Formula  System  Functional  Remark  Initial-state zinc 1s core-electron binding energy minus its mean value in the film without defects [eV]  Initial-state Zn 1s core-level binding energy shift relative to the same atom in the defect-free structure [eV]
low-density a-InGaZnO4 (ρ = 4.75 g/cm³)  Zn atom (bonded to 4 O; 3.79 Å from the defect) at an O vacancy holding one H (charge -1; as H on metal; the missing O was bonded to 2 In and 1 Ga; nearest metals Ga at 1.9 Å, In at 2.0 Å, In at 2.2 Å, Zn at 3.3 Å and Zn at 3.4 Å)  r²SCAN  not checked against measurements; a learned potential made the glass; the structure isn't a minimum in HSE06; metals trap two of the electrons, and in HSE06 such forms are almost never as stable as charge +1; without the cell's charged background, about 0.2 eV higher per unit of positive charge; with the core hole its sign may differ  -0.04  -0.48